Simulation summary

crystal & system & functional & remark & result \\
\hline
La$_{2}$O$_{3}$ in the amorphous state & reaction La-O + HBr → La-Br + H-O of one molecule with one La-O bond, for a single typical 2.48 Å bond, target La 7-fold coordinated by O, leaving O 4-fold by La at 93°, 98° and 103° to the bond & rev-vdW-DF2 on r2SCAN+rVV10 geometries & the same calculation in r2SCAN+rVV10 missed its lab check on reaction energies; a learned potential made the glass; other bonds change too; the search is unsure in glasses with a metal; the molecule falls apart with no barrier; the attacked bond doesn't fully break; includes a lasting rearrangement of the glass & reaction energy (from the free gas and the empty glass, negative if favourable) -0.85 eV \\
amorphous Ga-Zn oxide (Ga:Zn = 1:2) & Ga atom (neighbours O at 1.74, 1.76 and 1.79 Å; nearest metal Zn at 3.02 Å; 2.45 Å from the defect) at an O vacancy (charge +2; the missing O was bonded to 1 Ga and 2 Zn; nearest metals Zn at 2.4 Å, Ga at 2.4 Å, Zn at 3.0 Å, Zn at 3.2 Å and Zn at 3.5 Å) & LAK on r2SCAN geometries & such values missed their lab check; a learned potential made the glass & quadrupole coupling C_Q of ⁷¹Ga 66.9 MHz; field-gradient asymmetry η 0.23 \\
amorphous In-Ga-Zn oxide (In:Ga:Zn = 3:1:2) & In atom (bonded to 6 O; 3.92 Å from the defect) at an O vacancy holding two H (charge 0; as two H on metals; the missing O was bonded to 2 In, 1 Ga and 1 Zn; nearest metals In at 2.0 Å, In at 2.2 Å, Ga at 2.3 Å, Zn at 2.8 Å and Ga at 3.3 Å) & LAK on r2SCAN geometries & such values missed their lab check, which had only other elements; a learned potential made the glass; includes a lasting rearrangement of the glass & quadrupole coupling C_Q of ¹¹⁵In 255 MHz \\
reactant complex of the gas-phase protolysis YCp3 + HCOOH → Y(HCOO)Cp2 + CpH & S = 0 & ωB97X-D3(BJ) & - & entropy at 298 K and 1 bar relative to the separated reactants -157.1 J/(mol K); total Hirshfeld charge on the first reactant's atoms -0.18 e \\